interstitial H near the interface of Si3N4 on GaN(1-100) (5.8 Å into the GaN from interface 2, bonded to 1 Ga + 1 N at charge +1, bonded to 3 Ga at charge -1) was studied in HISS (remark: one site in one model; shallow levels aren't counted), where its stable charge with the Fermi level at the VBM of GaN equals 1 e and its stable charge with the Fermi level at the CBM of GaN equals -1 e.

Within r²SCAN ΔSCF on r²SCAN+rVV10 geometries, a surface O atom (bonded to 2 H and La; donating 2 H bonds to O; 0.5 Å above the adsorbate-free surface's top heavy atom) beside reacted acetylacetone (enol) (split into C5H7O2 (on La) and H (on O)) on hydroxyl-covered hexagonal La<sub>2</sub>O<sub>3</sub>(0001) bearing 10.0 OH groups per square nanometer (adsorbed at a surface density of 0.83 × 10¹⁴ per cm²) (remark: its lab check passed, but had no case like this; one of several forms of this termination; the surface is metastable, as it has a lower form; other products may be lower; a little less sure, as it converged slowly) is found to have a core-level O 1s binding energy (from the vacuum level of the adsorbate-free surface, calibrated to one measured line) of 536.41 eV.

Within HSE06 ΔSCF on r²SCAN geometries, the metal atom (of those within 4 Å) whose 1s level changes most at an O vacancy (charge +2) in amorphous Ga-Zn-O with Ga:Zn = 1:1 (remark: not checked against measurements; a learned potential made the glass; some sites include a lasting rearrangement of the glass) is found to have a scatter (1σ) of the core-level Ga 2p binding-energy shift (over 9 sites where that is Ga) of 0.29 eV.

Within r²SCAN+rVV10, a surface Al atom (bonded to 3 N, and to C of the adsorbate; 1.7 Å below the adsorbate-free surface's top heavy atom; one of 2 alike) beside intact adsorbed AlMe3 on F-covered AlN(0001) (3 F per 4 topmost Al) (adsorbed at a surface density of 1.00 × 10¹⁴ per cm²) (remark: the slab has an unscreened polarization field; a bond of the surface opens) is found to have a shortest bond length Al-N of 1.89 Å, a longest bond length Al-N of 1.91 Å and a bond length Al-C (to the adsorbate) of 2.08 Å.

Within HSE06 on r²SCAN geometries, Mn_i in amorphous HfSiO<sub>4</sub> (q = 0, average of the lowest-energy sites of the cells) (remark: not checked against measurements; a learned potential made the glass) is found to have a solution energy (against a free Mn atom) of -1.75 eV.

Within r²SCAN, HfO<sub>2</sub>:(La,V) in the polar Pca2₁ phase, on 3.12% and 3.12% of cation sites respectively (zero external stress, one Hf<sub>30</sub>LaVO<sub>64</sub> SQS supercell, one domain, index 1 for the long axis and 3 for the polar axis, pointing along P relative to fluorite) (remark: not checked against measurements) is found to have an elastic constant C11 of 285 GPa, an elastic constant C22 of 386 GPa, an elastic constant C33 of 378 GPa, an elastic constant C23 of 126 GPa, an elastic constant C13 of 81 GPa and an elastic constant C12 of 111 GPa.

Vac<sub>O</sub> in rutile O<sub>2</sub>Sn (space group P4<sub>2</sub>/mnm) (total magnetization (μB): 0 for q = +2, 1 for q = +1) was studied in HISS (remark: from an extrapolated curve; such barriers missed their lab check, and real ones can be far lower), where its classical capture barrier from the configuration-coordinate curves (electron capture at charge +2) equals 0.00 eV, its Marcus capture barrier (electron capture at charge +2) equals 0.01 eV and its Marcus capture barrier (hole capture at charge +1) equals 1.18 eV.

Au<sub>Si</sub> in 4H-CSi (space group P6<sub>3</sub>mc) (4H polytype, charge 0, spin 3/2, on the hexagonal site of Si, about C3v symmetry, nucleus: Si with 4 C at 1.85 to 1.89 Å, 3.11 Å from the atom with the most spin, mean of 6 alike) was studied in HSE06, where its net spin on the atom (in its Voronoi cell) equals 0.018 electrons, its net s spin on the atom (in its PAW sphere) equals -0.001 electrons, its net p spin on the atom (in its PAW sphere) equals -0.003 electrons and its net d spin on the atom (in its PAW sphere) equals 0.011 electrons.

Within ωB97M-V/SMD//B3LYP-D4, NH<sub>2</sub>O⁻-mediated scission of the Si–As bond in SiH<sub>2</sub>(OH)–AsH<sub>2</sub> in water (Si:As cluster model) (microsolvated by 3 extra waters, 1 mol/L etchant, associative route) (remark: this method missed its lab check) is found to have a gas-phase electronic part of the Gibbs energy barrier at 25 °C of 22.1 kJ/mol, a continuum solvation part of the Gibbs energy barrier at 25 °C of 8.6 kJ/mol, a zero-point part of the Gibbs energy barrier at 25 °C of -1.9 kJ/mol, a thermal enthalpy part of the Gibbs energy barrier at 25 °C of -3.4 kJ/mol and an entropic (-TΔS) part of the Gibbs energy barrier at 25 °C of 8.9 kJ/mol.

Within r²SCAN+rVV10//rev-vdW-DF2, AlCl adsorbed on the Al/Cu-terminated (101) surface of θ-CuAl<sub>2</sub> (remark: the same calculation in rev-vdW-DF2 missed its lab check) is found to have an adsorption energy (negative if bound) of -2.39 eV and a formation energy (against Al(s), HCl(g) and H2(g)) of -1.62 eV.

Niobium atoms randomly occupying tantalum lattice sites in Ta (space group Im-3m) (defect-to-lattice-site ratio 6.0:100, frozen ions, orientationally averaged) was studied in r²SCAN + Kubo-Greenwood on PBEsol geometries (remark: spin-orbit coupling, which is left out, would probably raise it), where its residual resistivity equals 0.99 μΩ cm and its residual resistivity per defect concentration equals 0.17 μΩ cm per % of sites.

gaseous InHBr (name: bromohydridoindium) was studied in G0W0@ωB97X-D3(BJ)//ωB97X-D3(BJ) (remark: not checked against measurements), where its binding energy of occupied level 1 (counted from the highest, with levels of like energy grouped) equals 8.3 eV, its binding energy of occupied level 2 (counted from the highest, with levels of like energy grouped) equals 10.5 eV, its binding energy of occupied level 3 (counted from the highest, with levels of like energy grouped) equals 10.8 eV, its binding energy of occupied level 4 (counted from the highest, with levels of like energy grouped) equals 11.6 eV, its binding energy of occupied level 5 (counted from the highest, with levels of like energy grouped) equals 13.7 eV and its binding energy of occupied level 6 (counted from the highest, with levels of like energy grouped) equals 14.4 eV.

An O atom (bonded to 2 Ga and 1 Zn; 3.24 Å from the defect) at interstitial H (charge -1; as H on metal; nearest metals Ga at 1.5 Å, Ga at 2.5 Å, Ga at 2.8 Å, Ga at 2.9 Å and Ga at 2.9 Å) in amorphous Ga-Zn oxide (Ga:Zn = 5:1) was studied in r²SCAN (remark: such values missed their lab check; a learned potential made the glass; usually not the lowest form at this charge; includes a lasting rearrangement of the glass), where its quadrupole coupling C_Q of ¹⁷O equals 3.72 MHz and its field-gradient asymmetry η equals 0.58.

A Ga atom (with a share of the trapped electrons; neighbours O at 1.86, 1.87 and 1.92 Å; nearest metal Ga at 2.43 Å; 1.75 Å from the defect) at an O vacancy (charge 0; the missing O was bonded to 2 Ga and 1 Zn; nearest metals Ga at 1.4 Å, Ga at 1.7 Å, Zn at 2.3 Å, Ga at 3.1 Å and Ga at 3.1 Å) in amorphous Ga-Zn-O with Ga:Zn = 2:1 was studied in r²SCAN (remark: such values missed their lab check; a learned potential made the glass), where its quadrupole coupling C_Q of ⁷¹Ga equals 11.3 MHz and its field-gradient asymmetry η equals 0.67.

Within r²SCAN, interstitial Ar diffusion in CoSi<sub>2</sub> (space group Fm-3m) (at the energy minimum Ar displaces one Co atom and sits on its lattice site) (remark: not checked against measurements; the small cell strains the saddle, raising its energy; an unconverged hop may be higher; a lower path may have been missed) is found to have a migration barrier for diffusion in three dimensions (without zero-point energy) of 3.08 eV and a migration barrier for diffusion in three dimensions (with zero-point energy) of 3.07 eV.

An O atom (in C4FeO4; bonded to C; one of 2 alike) of the adsorbed product of the step Fe(CO)5 → Fe(CO)4* + CO on hydroxylated (-111) surface of monoclinic HfO<sub>2</sub> with 2.3 terminal and 2.3 bridging OH groups per nm² (adsorbed at a surface density of 0.76 × 10¹⁴ per cm²) was studied in r²SCAN on r²SCAN+rVV10 geometries (remark: the product may have lower forms), where its Bader charge of O (ground state) equals -1.14 e.